compound; space group; case; theory; computed electronic band gap [eV]
Nb₃Ta₂Ti; P4/mmm; under uniaxial strain of +1.5% in the [110] direction; HSE06; 0.00